Computed values

Formula; Case; Functional; Remark; Result
rutile TiO2 supercell (8 formula units) with 3 Ga and 3 Ta substituting for Ti atoms; one quasi-random cell, stress-free, space group Imm2; HSE06 on r²SCAN+rVV10 geometries; not checked against measurements; calculated band gap 3.84 eV
HfO2 in the monoclinic P21/c structure, Sn content 6.25% of cation sites, uncompensated oxygen-vacancy content 1.56% of oxygen sites; stress-free, one quasi-random Hf30Sn2O63 cell; HSE06 on r²SCAN+rVV10 geometries; not checked against measurements; calculated band gap (counting any defect levels) 3.73 eV
HfO2:Ba (Pca2₁, 3.12% cation-site substitution, 1.56% of O sites vacant for charge balance); (111) film at -1% biaxial strain, one quasi-random Hf31BaO63 cell, uniform polarization reversal through the tetragonal structure; HSE06 on r²SCAN+rVV10 geometries; -; calculated band gap (at the transition state) 5.43 eV
(111) MgO/BeO superlattice in the rock-salt structure; 5 and 1 cation planes in turn, stress-free, space group C2/m; HSE06 on r²SCAN+rVV10 geometries; not checked against measurements; calculated band gap 6.78 eV
TiO2 in the rutile structure with Ba on 1 of the Ti sites and 1 O site left vacant in 12 formula units; lowest arrangement found, stress-free, space group P1; DFT (PBEsol); "not checked against measurements; the rutile cell is probably only metastable; the rutile cell is partly reconstructed; the rutile cell can't hold a distortion that may lower it"; calculated band gap 2.20 eV
HfO2:Cr (Pca2₁, 18.8% cation-site substitution, 4.69% of O sites vacant for charge balance); stress-free, one quasi-random Hf26Cr6O61 cell; r2SCAN meta-GGA; not checked against measurements; calculated band gap (counting any defect levels) 2.06 eV
zinc- and silicon-codoped wurtzite GaN, with 16.7% and 16.7% of cation sites occupied, respectively; stress-free, one quasi-random Ga32Zn8Si8N48 cell; HSE06 hybrid DFT; this method missed its lab check; calculated band gap (counting any defect levels) 2.68 eV
wz-AlN with a cation-site Sc concentration of 8.33%; (0001) film at -1% biaxial strain, one quasi-random Al44Sc4N48 cell; DFT-LDA; the same calculation in HSE06 missed its lab check; calculated band gap (counting any defect levels) 4.27 eV
cobalt-doped o-HfO2 (Pbcn), dopant content 9.38% of cation sites, compensating oxygen-vacancy content 4.69% of oxygen sites; stress-free, one quasi-random Hf29Co3O61 cell; HSE06 on r²SCAN+rVV10 geometries; not checked against measurements; calculated band gap (counting any defect levels) 3.92 eV
baddeleyite-type TiO2; stress-free, space group P21/c; HSE06 on r²SCAN+rVV10 geometries; "not checked against measurements; the baddeleyite-type cell is probably only metastable; the baddeleyite-type cell's phonons weren't tested"; calculated band gap 3.82 eV
wz-GaN with a cation-site B concentration of 16.7%; (0001) film at 0% biaxial strain, one quasi-random Ga40B8N48 cell, uniform polarization reversal through the layered hexagonal structure; HSE06 on r²SCAN+rVV10 geometries; -; calculated band gap (at the transition state) 3.20 eV
HfO2 in the monoclinic P21/c structure, Si content 3.12% of cation sites, uncompensated oxygen-vacancy content 3.12% of oxygen sites; stress-free, one quasi-random Hf31SiO62 cell; HSE06 on r²SCAN+rVV10 geometries; not checked against measurements; calculated band gap (counting any defect levels) 2.11 eV
vacancy-compensated Mg-doped Hf0.5Zr0.5O2 (monoclinic, P21/c) with 3.12% Mg on cation sites and 1.56% vacancies on O sites; clamped to the polar phase's (001) plane at +2% biaxial strain, in its own lowest orientation, one quasi-random Zr16Hf15MgO63 cell; HSE06 on r²SCAN+rVV10 geometries; not checked against measurements; calculated band gap (counting any defect levels) 5.39 eV
monoclinic (P21/c) ZrO2 with Ge on 6.25% of the cation sites; clamped to the polar phase's (111) plane at -1% biaxial strain, in its own lowest orientation, one quasi-random Zr30Ge2O64 cell; HSE06 on r²SCAN+rVV10 geometries; "not checked against measurements; the monoclinic phase is strongly distorted"; calculated band gap (counting any defect levels) 5.60 eV
Hf0.5Zr0.5O2 in the antipolar Pbca structure with a cation-site Si doping level of 6.25%; clamped to the polar phase's (111) plane at -3% biaxial strain, in its own lowest orientation, one quasi-random Hf15Zr15Si2O64 cell; r²SCAN+rVV10; not checked against measurements; calculated band gap (counting any defect levels) 4.17 eV
wurtzite AlN with Gd on 16.7% of the cation sites; stress-free, one quasi-random Al40Gd8N48 cell, lowest unconstrained path found for polarization reversal in 48 formula units; HSE06 on r²SCAN+rVV10 geometries; 4f levels left out; calculated band gap (at the transition state) 4.03 eV
rutile cell of 16 TiO2 formula units with 1 Ti replaced with Al and 1 Li inserted interstitially; lowest arrangement found, stress-free, space group Cm; DD-PBE0 on r²SCAN+rVV10 geometries; "not checked against measurements; the rutile cell can't hold a distortion that may lower it"; calculated band gap 3.23 eV
P42/nmc tetragonal ZrO2, Al on 6.25% of cation sites, compensating O vacancies on 1.56% of O sites; clamped to the polar phase's (111) plane at -3% biaxial strain, in its own lowest orientation, one quasi-random Zr30Al2O63 cell; HSE06 on r²SCAN+rVV10 geometries; not checked against measurements; calculated band gap (counting any defect levels) 5.40 eV
Sc-doped SrTiO3 perovskite with 1 Sc on Ti sites and 1 interstitial hydrogen per 4 f.u.; lowest arrangement found, stress-free, space group P1; DFT (PBEsol); not checked against measurements; calculated band gap 1.96 eV
polar orthorhombic HfO2 whose cation sites are 3.12% Gd and 3.12% Sc, with 1.56% of the O sites vacant to compensate; stress-free, one quasi-random Hf30GdScO63 cell; HSE06 on r²SCAN+rVV10 geometries; "not checked against measurements; 4f levels left out"; calculated band gap (counting any defect levels) 5.07 eV
HfO2 in the orthorhombic Pbcn structure with 75% Zr substitution on the cation sublattice; stress-free, one quasi-random Zr24Hf8O64 cell; HSE06 on r²SCAN+rVV10 geometries; -; calculated band gap (counting any defect levels) 6.25 eV
16-formula-unit anatase TiO2 cell containing 1 substitutional Ga_Ti and 1 interstitial Li_i; lowest arrangement found, stress-free, space group C2; HSE06 on r²SCAN+rVV10 geometries; not checked against measurements; calculated band gap 3.67 eV
wurtzite GaN with Zn on 16.7% of the cation sites and Zr on 16.7% of the cation sites; stress-free, one quasi-random Ga32Zn8Zr8N48 cell; HSE06 hybrid DFT; this method missed its lab check; calculated band gap (counting any defect levels) 2.61 eV
TiO2 (rutile); (111) film strained 50% of the way to the lattice of RuO2, space group C2/m; HSE06 on r²SCAN+rVV10 geometries; "not checked against measurements; its symmetry isn't settled"; calculated band gap 3.43 eV
monoclinic (P21/c) ZrO2 with Al on 9.38% of the cation sites and V on 9.38% of the cation sites; stress-free, one quasi-random Zr26Al3V3O64 cell; HSE06 on r²SCAN+rVV10 geometries; not checked against measurements; calculated band gap (counting any defect levels) 3.56 eV
Ba-substituted perovskite SrTiO3 (1 Ba on Sr sites per 8 formula units); stress-free, space group R3m; DD-PBE0 on r²SCAN+rVV10 geometries; not checked against measurements; calculated band gap 3.39 eV
Al-W co-doped m-ZrO2 (P21/c), 6.25 cat% Al and 3.12 cat% W; stress-free, one quasi-random Zr29Al2WO64 cell; HSE06 hybrid DFT; not checked against measurements; calculated band gap (counting any defect levels) 4.12 eV
calcium- and tantalum-codoped wurtzite AlN, with 25% and 12.5% of cation sites occupied, respectively; stress-free, one quasi-random Al30Ca12Ta6N48 cell; DFT (PBEsol); the same calculation in HSE06 missed its lab check; calculated band gap (counting any defect levels) 1.75 eV
wz-GaN with a cation-site Yb concentration of 16.7%; stress-free, one quasi-random Ga40Yb8N48 cell; r²SCAN+rVV10; "the same calculation in HSE06 missed its lab check; 4f levels left out"; calculated band gap (counting any defect levels) 2.39 eV
single-layer GeS with the SnS-type structure; at -2% strain along the armchair axis with the other axis held, relaxed from a polar start; DFT-LDA; not checked against measurements; calculated band gap 1.09 eV
a 4-layer stack of InSe in AbbA BccB CbbC BaaB stacking; sites lettered from the bottom, anions in capitals; HSE06 on r²SCAN+rVV10 geometries; not checked against measurements; calculated band gap 1.52 eV
wurtzite GaN in which Be replaces 18.8% of the cations and 6.25% of the N sites are left vacant for charge compensation; stress-free, one quasi-random Ga39Be9N45 cell; HSE06 on r²SCAN+rVV10 geometries; this method missed its lab check; calculated band gap (counting any defect levels) 2.33 eV